## ZrO2(-111) (monoclinic, clean surface), W atom (in F4W; bonded to 4 F, and to 2 O of the surface) of the adsorbed product of the step WF5* → WF4* + F* (earlier: WF6 dissociates at its bond to F), surface concentration Γ = 0.75 nm⁻²
r2SCAN+rVV10 results
remark: the product may have lower forms
length of the shortest tungsten–fluorine bond: 1.84 Å
max. W-F bond distance: 2.18 Å
length of the shortest bond from tungsten to surface oxygen: 1.68 Å
d_max(W–O) to the surface: 1.90 Å
height h above the top non-H atom of the adsorbate-free slab: 1.7 Å